DFT-r2SCAN run on cubic AlCo6Y12 [Im-3] finished: average volume per atom = 24.1 Å³/atom
DFT-r2SCAN run on tetragonal Cu2O [I41/amd] finished: Cu-site V_zz = -5.14 ×10²¹ V/m², electric field gradient asymmetry η at the copper nucleus = 0.97, magnitude of e²qQ/h at the Cu site = 27.3 MHz, highest ν_NQR(Cu) = 15.7 MHz, O-site V_zz = -9.17 ×10²¹ V/m², electric field gradient asymmetry η at the oxygen nucleus = 0.00